1. Hf<sub>7</sub>TiO<sub>16</sub> (P-1, triclinic): Boltzmann equation in r2SCAN κ<sub>lat</sub> along the lowest-conductivity axis (T = 300 K, r²SCAN) 4.90 W m-1 K-1, mean phonon Γ/ω at 300 K (r2SCAN BTE) 1.80 %